PBEsol with a finer k-mesh on r²SCAN+rVV10 geometries predicts that (0001)-oriented wurtzite AlN between shorted (111)-oriented platinum electrodes (8 cation planes thick, fcc Pt strained to fit the film, abrupt single-domain model, with 1/3 N removed for each outermost cation at its top interface, polarized away from the top interface) (remark: not checked against measurements; an electrode reconstructed; an electrode reconstructed in the reference capacitor; includes any change in the interface's reconstruction) has an energy change from the stoichiometric interface (relative to N2 at 0 K, uncorrected) of 1.78 eV per N removed.
LDA on r²SCAN+rVV10 geometries predicts that (0001)-oriented wurtzite Al0.67Sc0.33N between shorted (110)-oriented tungsten electrodes (8 cation planes thick, ordered alloy with zigzag chains of the rarer cation, bcc W strained to fit the film, abrupt single-domain model, with 1/3 N removed for each outermost cation at its top interface, polarized away from the top interface) (remark: not checked against measurements; includes any change in the interface's reconstruction) has an energy change from the stoichiometric interface (relative to N2 at 0 K, uncorrected) of 2.29 eV per N removed.
PBEsol on r²SCAN+rVV10 geometries predicts that a capacitor stack at 0 V (film: wurtzite AlN (0001), both electrodes: Ru (0001)) (8 cation planes thick, hcp Ru strained to fit the film, abrupt single-domain model, with 1/3 N removed for each outermost cation at its top interface, polarized away from the top interface) (remark: not checked against measurements; includes any change in the interface's reconstruction) has an energy change from the stoichiometric interface (relative to N2 at 0 K, uncorrected) of 2.55 eV per N removed.